First-principles data

one Au atom on free-standing monolayer h-BN with a divacancy
functional: rev-vdW-DF2 on r²SCAN+rVV10 geometries
remark: not checked against measurements; leaving the opening costs more
penetration barrier through the sheet from the landing site: 0.16 eV

gaseous AlHBr⁻, singlet, anion of: bromohydridoaluminium
functional: ωB97X-D3(BJ)
ZPE: 0.147 eV

bare W(110), reaction MoCl5 → MoCl4* + Cl* at a full inhibitor layer of butylamine (bound by BuNH2 → C4H10N* + ½ H2; 6.1 per nm²), less one molecule per cell,, 1.48 nm² cell
functional: r²SCAN+rVV10
remark: not checked against measurements; other bonds change too; the inhibitors move aside, over an unknown barrier; the top may be a constrained point on the way into the layer
ETS − E(separated reactants): -0.95 eV
transition-state destabilization by the inhibitor (positive if raised), inhibited minus uninhibited surface at their respective best sites: 5.81 eV

single Mo adatom on Si(111), with one CH3 on each top Si atom, unreacted with the surface
functional: r²SCAN+rVV10
remark: this method missed its lab check; an atom lies within the surface
binding energy relative to the free atom (positive = bound): 1.86 eV

the gas-phase dissociation TeH(iPr) → TeH + iPr
functional: B2GP-PLYP-D3(BJ)//ωB97X-D3(BJ)
remark: not checked against measurements
bond dissociation energy D_0: 2.03 eV

4H-SiC, Mn_Si, Si_h site, net magnetic moment 2 μB when the charge is +1 and 3 μB when it is 0
functional: DD-r²SCAN
remark: such barriers missed their lab check, and real ones can be far lower
classical hole capture barrier at charge 0 from the configuration coordinate diagram: 0.68 eV
Marcus hole-capture barrier, q = 0: 0.44 eV

InP(110) (clean surface), F atom (bonded to P of the surface) of reacted XeF2 (split into Xe (with no bond to the surface), F (on P) and F (on In)), θ = 0.68 nm⁻²
functional: PBEsol ΔSCF on r²SCAN+rVV10 geometries
remark: not checked against measurements; other products may be lower
F 1s XPS chemical shift referenced to the F atom bonded to Xe in the free XeF2 molecule: -0.76 eV

amorphous InGaO_x (In/Ga = 1/2), O atom (bonded to 2 In and 2 Ga at 1.95 to 2.28 Å), melt-quench model no. 2, without defects
functional: r²SCAN with semicore states
remark: such values missed their lab check; a learned potential made the glass
C_Q(¹⁷O): -1.51 MHz

thermal atomic layer deposition of rhodium from [Rh(C2H4)2(acac)] and O3 on the Rh(211) surface, doses: 10 Pa for 2 s then 100 Pa for 10 s, with 5 s purges, acac: acetylacetonate
functional: a mean-field microkinetic model on r²SCAN+rVV10//rev-vdW-DF2 (worse than guessing on published processes)
remark: this model missed its lab check; every site acts as a step edge in the model; the model has no sink for the precursor's carbon, so any that stays limits growth; saturation is unsure, as dense layers rebuild the surface; the slab's lower magnetic state isn't used; no growth of Rh, with solid Rh2O3 favoured; that may be false, as this functional puts deposition too far uphill; not yet steady
net growth per cycle of rhodium at a deposition temperature of 100 °C: 0.025 atoms/nm²

gaseous InMe(OSiH3)⁺, singlet, cation of: methyl(siloxo)indium
functional: ωB97X-D3(BJ)
distance between the indium and carbon atoms: 2.074 angstrom
distance between the indium and oxygen atoms: 1.868 angstrom
C–In–O valence angle: 176 degrees

acid attack by aqueous H3O⁺ that hydrolyzes the Si-O bond of the Si oxynitride model cluster Si(NH2)3-OSiH3, associative pathway, 3 additional explicit waters, etchant concentration 1 mol/L
functional: r²SCAN-D4/SMD//B3LYP-D4
remark: this method missed its lab check; probably overstates the barrier, as another protonated group would leave first
activation free energy at 25 °C (largest rise from the reactants or any earlier minimum): 102.0 kJ mol⁻¹
log₁₀(k_TST/s⁻¹) per bond (25 °C, [etchant] = 1 M): -5.1

Ir (Fm-3m), freestanding [111]-oriented nanowire, 0.44 nm in diameter,, periodic cell containing 7 atoms
functional: r²SCAN
remark: magnetic here, unlike the bulk, perhaps spuriously; another spin state competes
largest local magnetic moment on any atom: 1.48 μB
lowest site magnetic moment (largest moment taken as positive): 0.36 μB
sum of local magnetic moments per 7-atom cell: 7.52 μB